We ran r2SCAN on Al-site Ag at the [001] symmetric tilt Σ5 (210) boundary in the L1₂ intermetallic Al3Sc (one Al atom replaced by solute per 1.12 nm² of GB, 2.2 Å from the boundary plane) (remark: not checked against measurements) and found that its segregation energy from a substitutional site in bulk Al3Sc (negative if bound) is -0.23 eV.